Calculated properties

At the PBEsol on HSE06 geometries level, substitutional chlorine in diamond (C) (charge +1, spin 1, about C2v symmetry, nucleus: C with 4 C at 1.52 to 1.55 Å, 2.25 Å from the atom with the most spin, mean of 4 alike) shows a ¹³C Fermi contact term a of 16.5 MHz, a dipolar part of the ¹³C hyperfine interaction, (A∥ − A$_{iso}$)/2 of 1.49 MHz and a spin density integrated over the atom's Voronoi cell of 0.029 electrons. According to r2SCAN on HSE06 geometries, a carbon monovacancy in zinc-blende SiC (3C polytype, charge +1, spin 1/2, about Cs symmetry, nucleus: C with 4 Si at 1.86 to 1.90 Å, 3.57 Å from the atom with the most spin, mean of 4 alike) (remark: in a test radical the isotropic part was over 25% off the all-electron value) has a ¹³C Fermi contact term a of 18.8 MHz and a dipolar part of the ¹³C hyperfine interaction, (A∥ − A$_{iso}$)/2 of 2.94 MHz.